Simulation summary

r2SCAN+U run on Na2CaMnAl2(PO4)2(OH)2F4 [P-1] finished: electrons per atom (filled shells, Mn 3d) = 5.1, band centre from the valence band top (filled shells, Mn 3d) = -1.94 eV, electrons per atom (filled shells, Al 3p) = 0.7, band centre from the valence band top (filled shells, Al 3p) = -5.80 eV, electrons per atom (filled shells, H 1s) = 0.3, band centre from the valence band top (filled shells, H 1s) = -6.77 eV
r2SCAN meta-GGA run on MgRh2Al2 [P4/mbm] finished: absorption of a small sphere in water (400 to 700 nm) = 19 μm²/μm³, absorption of a small sphere in water (700 to 1350 nm) = 7.3 μm²/μm³